compound & symmetry & theory & mass per unit volume [g/cm^3] & energy relative to competing phases [meV per atom] & cohesion energy [eV per atom] \\
\hline
sodium molybdenum telluride Na4Mo3Te5 & P21/c & DFT (r2SCAN) & 5.21 & 138 & 3.30 \\